Calculated properties

| formula | space group | functional | density of states within about 0.4 eV of the Fermi energy [states/eV per atom] |
|---|---|---|---|
| Ge4 Sb2 Se1 Te5 | Pm | r2SCAN | 0.236 |